| Crystal | Symmetry | System | Functional | Computed direct band gap [eV] |
|---|---|---|---|---|
| Ga₃AlAs₂Sb₂ | Cm, no. 8 | (010)-oriented surface, film thickness 8.4 Å | GGA-PBEsol | 0.960 |